{"formula": "aqueous Si-N bond cleavage of SiF2-NH within the ring cluster SiF2NH(SiH2NH) (silicon nitride model) by F⁻", "case": "1 M etchant, 3 more waters treated explicitly, associative channel", "xc": "ωB97M-V/SMD//B3LYP-D4", "remark": "this method missed its lab check; no saddle was found, so a constrained structure stands in for it", "ΔE(TS3, Si–N cleavage) relative to isolated reactants [kJ/mol]": -60.5}
{"formula": "aqueous cleavage of the Si-As bond of SiH2(OH)-AsH2 (a cluster model of arsenic-doped silicon) by acid hydrolysis with H3O⁺", "case": "1 M etchant, 3 more waters treated explicitly, associative channel", "xc": "ωB97M-V/SMD//B3LYP-D4", "remark": "this method missed its lab check; the vibrations don't confirm a saddle; probably too high, as the hydronium must stay beside the bond", "TS3 electronic energy referenced to the free reactants (Si-As bond-breaking and H-transfer step) [kJ/mol]": -1.7}